First-principles data

compound; system; method; remark; mean travel of the anions relative to the cations [Å]; effective charge of an anion over its travel [e]
polar orthorhombic (Pca21) HfO2 with Sc on 6.25% of the cation sites and compensating vacancies on 1.56% of the O sites; (111) film at -2% biaxial strain, one quasi-random Hf30Sc2O63 cell, uniform polarization reversal through the tetragonal structure; r²SCAN+rVV10; the tetragonal structure is no minimum here, so the path may pass by others; 0.563; -1.95
Sn-substituted Pca2₁ HfO2, 6.25% of cation sites; (001) film at +2% biaxial strain, one quasi-random Hf30Sn2O64 cell, uniform polarization reversal with oxygen crossing the cation planes, through Pbcm; r²SCAN+rVV10; -; 0.753; -2.10
Ce-substituted Pca2₁ HfO2, 12.5% of cation sites; (001) film at -2% biaxial strain, one quasi-random Hf28Ce4O64 cell, uniform polarization reversal through the tetragonal structure; r²SCAN+rVV10; -; 0.559; -2.01
wurtzite-type GaN with magnesium substituted on 25% and tin on 25% of the cation sites; stress-free, one quasi-random Ga24Mg12Sn12N48 cell, uniform polarization reversal through the layered hexagonal structure; r²SCAN+rVV10; -; 1.278; -2.98
Y-doped ferroelectric HfO2 (Pca21, 6.25% cation substitution, 1.56% of O sites vacant for charge compensation) with dopants filling adjacent (001) cation planes one after another; stress-free, Hf30Y2O63 cell, uniform polarization reversal with the polar and spacer layers swapping roles; r²SCAN+rVV10; -; 0.538; -1.95
polar orthorhombic (Pca21) HfO2 with Gd on 6.25% of the cation sites and compensating vacancies on 1.56% of the O sites; (001) film at -3% biaxial strain, one quasi-random Hf30Gd2O63 cell, uniform polarization reversal with oxygen crossing the cation planes, through Pbcm; r²SCAN+rVV10; -; 0.688; -1.96
wurtzite-type AlN with strontium substituted on 8.33% and tin on 8.33% of the cation sites; stress-free, one quasi-random Al40Sr4Sn4N48 cell, uniform polarization reversal through the layered hexagonal structure; r²SCAN+rVV10; -; 1.210; -2.98
polar orthorhombic (Pca21) ZrO2 with N on 3.12% of the anion sites and H on 3.12% of the anion sites; stress-free, Zr32O60N2H2 cell, uniform polarization reversal with oxygen crossing the cation planes, through Pbcm; r²SCAN+rVV10; -; 0.714; -1.95